{"formula": "HgMg4S5", "sg": "I-4", "case": "+1.5% uniaxial strain along [110]", "xc": "DFT-PBEsol", "hole mass (harmonic mean over directions) [m_e]": 0.660, "energy relative to the unstrained cell [meV/atom]": 0.614, "uniaxial stress, positive in tension [GPa]": 0.594}
{"formula": "rhombohedral HgZn6Se7", "sg": "R3m, No. 160", "xc": "DFT-HSE06", "elastic Debye temperature [K]": 249.5}
{"formula": "rhombohedral Sc5AlGaN7", "sg": "R3m, No. 160", "case": "under biaxial strain of -1% in the (0001) plane", "xc": "DFT-PBEsol", "volume [Å³/atom]": 10.4}
{"formula": "tetragonal ordered Ba0.75Ca0.25Se", "sg": "P4/mmm, No. 123", "xc": "DFT-HSE06", "lattice constant a [Å]": 4.602, "lattice constant c [Å]": 12.92, "density [g/cm³]": 4.660, "mean distance to the nearest neighbour [Å]": 3.138}